At the DFT-r2SCAN level, a (100) slab of monoclinic SrLaO2(O2) (#8) (top layer O, then La) shows a workfunction of 3.4 eV.

At the DFT-r2SCAN level, the (311) surface of Ni3O4 (Fd-3m) (ending in 2 O (out of 3 O) over O) shows a workfunction of 5.3 eV.